Formula; System; Theory; Remark; Segregation energy, E_seg = E(segregated) − E(most stable site in bulk Cu) [eV]
interstitial C at the asymmetric 35.4° grain boundary (1 -4 1)/(-11 -4 5) (Σ27) in fcc Cu; site ranked 1 of 65 from the most stable by a learned potential, 1.23 solute atoms per nm²; DFT-r2SCAN; "not checked against measurements; the solute changed the boundary's structure; includes a gain of the host's own"; -0.91